Q: What does r2SCAN give for Ti2VMo2 (R-3m) (under 6 GPa)?
A: The volume is 14.9 Å³/atom.